Ti8Ru13Ge7 in P-1
functional: r²SCAN
shear modulus: 114 GPa
Young's modulus: 295 GPa

HT-TiPtGe in Pnma
functional: r²SCAN
shear modulus: 80 GPa
Young's modulus: 211 GPa

AgCdBeAlS₄ in Pc
functional: r2SCAN+rVV10
shear modulus: 27 GPa
Young's modulus: 73 GPa

Ba₂TaSbO₆ in R3
functional: r²SCAN
shear modulus: 32 GPa
Young's modulus: 81 GPa

KBaScPoO₆ in F-43m
functional: r²SCAN
shear modulus: 88 GPa
Young's modulus: 216 GPa

LiAlTiO4 in P4122
functional: r²SCAN
shear modulus: 85 GPa
Young's modulus: 218 GPa

SrTaO₃ in Pnma
functional: r²SCAN
shear modulus: 75 GPa
Young's modulus: 198 GPa

Sr₃AsN in Pnma
functional: r²SCAN
shear modulus: 33 GPa
Young's modulus: 82 GPa